DFT results

When a neutral phosphorus-on-sulfur antisite in tetragonal lithium orthothiophosphate (I-42m, no. 121) (supercell of 32 atoms) is calculated with r2SCAN+D4, the total magnetic moment per cell is 1 μ_B and the highest spin magnetic moment among all atomic sites is 0.279 μ_B.
We ran DFT (PBEsol) on a neutral zinc-site vacancy (site 2 of 3) in trigonal MgZnO2 (P3m1, no. 156) (supercell of 36 atoms) (remark: doubtful: the moment doesn't fit the electron count, so bands are partly filled on this k-mesh) and found that its total magnetic moment per cell is 1.844 μ_B and its highest spin magnetic moment among all atomic sites is 0.315 μ_B.
When a neutral Al vacancy (next to 1 N and 3 O) in Al3NO3 (R-3m) (28-atom cell) is calculated with RPBE (remark: doubtful: the moment doesn't fit the electron count, so bands are partly filled on this k-mesh), the total magnetic moment per cell is 0.622 μ_B and the highest spin magnetic moment among all atomic sites is 0.636 μ_B.
We ran r2SCAN meta-GGA on titanium at the bismuth position (site 2 of 2) in a sheet of GeBi2Te4 (substitution level 1/8) (remark: doubtful) and found that its total magnetic moment per cell is 1 μ_B.
When a neutral Sb vacancy in NaSbO2 (C2/c) (32-atom cell) is calculated with r2SCAN meta-GGA, the total magnetic moment per cell is 1 μ_B and the highest spin magnetic moment among all atomic sites is 0.082 μ_B.
We ran DFT (PBE) on a neutral magnesium-site vacancy in rhombohedral MgZnGe2O6 (R3, no. 146) (supercell of 40 atoms) and found that its total magnetic moment per cell is 2 μ_B and its highest spin magnetic moment among all atomic sites is 0.157 μ_B.
When a neutral cesium-site vacancy (4-fold site) in anti-PbCl2-type caesium selenide (supercell of 24 atoms) is calculated with r2SCAN+D3(BJ), the total magnetic moment per cell is 0.910 μ_B and the highest spin magnetic moment among all atomic sites is 0.075 μ_B.
We ran r2SCAN meta-GGA on nitrogen at the oxygen position (site 2 of 4) in orthorhombic BST50 (Amm2, no. 38) (16.7% N substitution) and found that its total magnetic moment per cell is 1 μ_B and its highest spin magnetic moment among all atomic sites is 0.643 μ_B.
We ran HSE06 hybrid DFT on fluorine at the oxygen position (site 1 of 4) in orthorhombic Li2SrNb2O7 (Cmcm, no. 63) (substitution level 1/14) (remark: doubtful) and found that its total magnetic moment per cell is 0.000 μ_B and its highest spin magnetic moment among all atomic sites is 0.000 μ_B.
When a neutral Al-on-As antisite (next to 1 Ga and 3 In) in In2GaAlAs4 (R3m) (32-atom cell) is calculated with DFT (PBEsol) (remark: doubtful), the total magnetic moment per cell is 0.194 μ_B and the highest spin magnetic moment among all atomic sites is 0.014 μ_B.
When vanadium at the sulfur position in cubic CsRbSCl6 (F-43m, no. 216) (substitution level 1/4) is calculated with DFT (PBEsol), the total magnetic moment per cell is 1.001 μ_B and the highest spin magnetic moment among all atomic sites is 1.000 μ_B.
We ran PBE+D3(BJ) on aluminum at the lead position (3-fold site) in trigonal PbZnSSe (P3m1, no. 156) (12.5% Al substitution) (remark: doubtful: the moment doesn't fit the electron count, so bands are partly filled on this k-mesh) and found that its total magnetic moment per cell is 0.667 μ_B and its highest spin magnetic moment among all atomic sites is 0.052 μ_B.
When bromine at the selenium position (site 2 of 2) in trigonal Ga2SeS (P3m1, no. 156) (substitution level 1/8) is calculated with PBE+D3(BJ) (remark: doubtful: the moment doesn't fit the electron count, so bands are partly filled on this k-mesh), the total magnetic moment per cell is 0.604 μ_B and the highest spin magnetic moment among all atomic sites is 0.033 μ_B.
We ran rev-vdW-DF2 on lithium at the germanium position in rhombohedral GeBi2Se4 (R3m, no. 160) (substitution level 1/4) (remark: doubtful) and found that its total magnetic moment per cell is 0.346 μ_B and its highest spin magnetic moment among all atomic sites is 0.047 μ_B.
We ran PBE+D3(BJ) on As substituting for S (site 1 of 2) in 4H-SnS2 (P63mc) (6.25% As) (remark: doubtful) and found that its total magnetic moment per cell is 0.375 μ_B and its highest spin magnetic moment among all atomic sites is 0.076 μ_B.
When nitrogen at the oxygen position (next to 3 Sn and 1 Zn) in orthorhombic MgZnSn4O10 (Amm2, no. 38) (10% N substitution) is calculated with WC, the total magnetic moment per cell is 1 μ_B and the highest spin magnetic moment among all atomic sites is 0.649 μ_B.
We ran DFT (PBEsol) on a neutral Nb vacancy in Li2TaNbO6 (R3) (40-atom cell) and found that its total magnetic moment per cell is 5 μ_B and its highest spin magnetic moment among all atomic sites is 0.776 μ_B.
We ran r2SCAN+D3(BJ) on a neutral Si vacancy in Ge2SiN4 (Cc) (28-atom cell) and found that its total magnetic moment per cell is 4 μ_B and its highest spin magnetic moment among all atomic sites is 0.566 μ_B.
When a neutral Sn vacancy in SnSi4C5 (R3m) (40-atom cell) is calculated with DFT-LDA (remark: doubtful: the moment doesn't fit the electron count, so bands are partly filled on this k-mesh), the total magnetic moment per cell is 1.13 μ_B and the highest spin magnetic moment among all atomic sites is 0.321 μ_B.
We ran PBEsol+U on gallium at the titanium position in titania-II (Pbcn, no. 60) (25% Ga substitution) and found that its total magnetic moment per cell is 1 μ_B and its highest spin magnetic moment among all atomic sites is 0.383 μ_B.
We ran DFT-LDA on N substituting for O (next to 3 Cd and 1 Sn) in CdSnO3 (C2/m) (16.7% N) and found that its total magnetic moment per cell is 1 μ_B and its highest spin magnetic moment among all atomic sites is 0.770 μ_B.
When chlorine at the sulfur position in pyrite-type CdS2 (Pa-3, no. 205) (6.25% Cl substitution) is calculated with DFT (PBEsol) (remark: doubtful), the total magnetic moment per cell is 0.408 μ_B and the highest spin magnetic moment among all atomic sites is 0.198 μ_B.
We ran DFT (PBEsol) on zinc at the gallium position (site 2 of 2) in monoclinic YScGa4N6 (Cm, no. 8) (25% Zn substitution) and found that its total magnetic moment per cell is 0.925 μ_B and its highest spin magnetic moment among all atomic sites is 0.194 μ_B.
When a neutral As vacancy (next to 2 B and 2 Ga) in GaAl2B2As5 (Imm2) (50-atom cell) is calculated with HSE06 hybrid DFT, the total magnetic moment per cell is 1 μ_B and the highest spin magnetic moment among all atomic sites is 0.169 μ_B.
We ran PBE+D3(BJ) on Pb substituting for Bi (3-fold site) in BiSbS3 (Cm) (1 in 6) (remark: doubtful: the moment doesn't fit the electron count, so bands are partly filled on this k-mesh) and found that its total magnetic moment per cell is 0.743 μ_B and its highest spin magnetic moment among all atomic sites is 0.079 μ_B.
When bismuth at the tellurium position (site 1 of 2) in monoclinic Mg2STe (Cm, no. 8) (12.5% Bi substitution) is calculated with DFT (PBE) (remark: doubtful), the total magnetic moment per cell is 0.334 μ_B and the highest spin magnetic moment among all atomic sites is 0.101 μ_B.
When gallium at the zinc position (site 1 of 3) in trigonal Mg3Zn3S5Se (P3m1, no. 156) (substitution level 1/12) is calculated with PBEsol0 (remark: doubtful), the total magnetic moment per cell is 0.500 μ_B and the highest spin magnetic moment among all atomic sites is 0.122 μ_B.
When a neutral gallium-site vacancy (site 4 of 4) in monoclinic Ga4SeS3 (Pm, no. 6) (supercell of 32 atoms) is calculated with PBE+D4 (remark: doubtful), the total magnetic moment per cell is 0.161 μ_B and the highest spin magnetic moment among all atomic sites is 0.052 μ_B.
When Ti substituting for Ga (next to 4 Sb) in In2Ga2AsSb3 (P1) (1 in 8) is calculated with r2SCAN+D3(BJ) (remark: doubtful: the moment doesn't fit the electron count, so bands are partly filled on this k-mesh), the total magnetic moment per cell is 0.756 μ_B and the highest spin magnetic moment among all atomic sites is 0.708 μ_B.
When a neutral N vacancy (site 5 of 6) in InAlN2 (P3m1) (36-atom cell) is calculated with DFT (PBEsol) (remark: doubtful), the total magnetic moment per cell is 0.124 μ_B and the highest spin magnetic moment among all atomic sites is 0.006 μ_B.
We ran DFT-LDA on Fe substituting for Mo (site 1 of 2) in W2Mo2S3Se5 (P3m1) (1 in 6) and found that its total magnetic moment per cell is 2 μ_B and its highest spin magnetic moment among all atomic sites is 1.334 μ_B.
When C substituting for N (next to 1 Al and 3 In) in In3AlN4 (Pm) (1 in 16) is calculated with r2SCAN meta-GGA, the total magnetic moment per cell is 1 μ_B and the highest spin magnetic moment among all atomic sites is 0.290 μ_B.